DFT results

* NiCu2Si (I4/mmm): vdW-DF3-opt2 elastic constant C13 133.2 GPa, elastic constant C33 244.6 GPa, elastic constant C44 76.20 GPa, Poisson's ratio (Hill average) 0.371
* LiAgGa2S4 (I-4): GGA-PBEsol elastic constant C13 49.40 GPa, elastic constant C33 73.25 GPa, elastic constant C44 31.23 GPa, Poisson's ratio (Hill average) 0.328, longitudinal speed of sound in a polycrystal 4.730 km/s, transverse speed of sound in a polycrystal 2.392 km/s
* MgCd3Zn3Te7 (R3m): GGA-PBEsol elastic constant C13 28.57 GPa, elastic constant C33 77.77 GPa, elastic constant C44 14.08 GPa, Poisson's ratio (Hill average) 0.330, longitudinal speed of sound in a polycrystal 3.447 km/s, transverse speed of sound in a polycrystal 1.736 km/s
* YNbP2 (R-3m): GGA-PBEsol elastic constant C13 99.25 GPa, elastic constant C33 204.3 GPa, elastic constant C44 115.5 GPa, Drude plasma energy (mean over directions) 3.487 eV, Drude plasma energy (in the basal plane) 3.663 eV, Drude plasma energy (along c) 3.104 eV
* ordered Hg0.25Cd0.25Zn0.5Te (P-4m2): GGA-PBEsol elastic constant C13 38.20 GPa, elastic constant C33 60.79 GPa, elastic constant C44 24.76 GPa, Poisson's ratio (Hill average) 0.325, longitudinal speed of sound in a polycrystal 3.306 km/s, transverse speed of sound in a polycrystal 1.684 km/s
* W2IrRu (P4/mmm): HSEsol elastic constant C13 272.2 GPa, elastic constant C33 594.9 GPa, elastic constant C44 219.1 GPa, Poisson's ratio (Hill average) 0.288, longitudinal speed of sound in a polycrystal 5.709 km/s, transverse speed of sound in a polycrystal 3.114 km/s
* KMg4PAs2 (P4/mmm): GGA-PBEsol elastic constant C13 8.31 GPa, elastic constant C33 42.72 GPa, elastic constant C44 2.33 GPa, Poisson's ratio (Hill average) 0.314
* HfGe4SiN8 (R3m): GGA-PBEsol elastic constant C13 111.2 GPa, elastic constant C33 407.4 GPa, elastic constant C44 133.2 GPa, Poisson's ratio (Hill average) 0.238, longitudinal speed of sound in a polycrystal 7.655 km/s, transverse speed of sound in a polycrystal 4.487 km/s
* B4P2AsSb (P-4m2): r²SCAN elastic constant C13 68.33 GPa, elastic constant C33 296.0 GPa, elastic constant C44 151.5 GPa, Poisson's ratio (Hill average) 0.142, Vickers hardness (empirical estimate) 20.34 GPa, longitudinal speed of sound in a polycrystal 8.375 km/s
* Pt2CoAl (P4/mmm): HSE12 elastic constant C13 167.8 GPa, elastic constant C33 279.5 GPa, elastic constant C44 104.3 GPa, largest spin moment on one atom 2.114 μB, Poisson's ratio (Hill average) 0.302, longitudinal speed of sound in a polycrystal 4.830 km/s
* Cd3Mg3S2Se4 (P-3m1): r²SCAN elastic constant C13 44.45 GPa, elastic constant C33 127.2 GPa, elastic constant C44 40.10 GPa, Poisson's ratio (Hill average) 0.261, longitudinal speed of sound in a polycrystal 4.905 km/s, transverse speed of sound in a polycrystal 2.791 km/s
* Sr4ZnS5 (I4/mmm): GGA-PBEsol elastic constant C13 24.51 GPa, elastic constant C33 120.8 GPa, elastic constant C44 24.61 GPa, Poisson's ratio (Hill average) 0.250, longitudinal speed of sound in a polycrystal 5.032 km/s, transverse speed of sound in a polycrystal 2.906 km/s